First-principles data

orthorhombic Ba5In4Te4S7 [No. 44] by BEEF-vdW => E_form -1.37 eV atom⁻¹